r²SCAN predicts that aluminum interstitial at the C-core Lomer edge dislocation in SiC [F-43m] (Burgers vector 1/2⟨110⟩, line along ⟨110⟩, glide plane (001), core structure: 5/7 ring, one defect per 12.3 Å of line) (remark: the crystal between the cell's cores is strongly sheared) has a distance from Al to its nearest atom (at the core, charge +3) of 2.11 Å, a Löwdin charge of Al (at the core, charge +3) of 1.06 e, a distance of its best site from the core's centre (charge +3) of 0.8 Å and an excess Voronoi volume of its best site in the clean core (charge +3) of 1.1 %.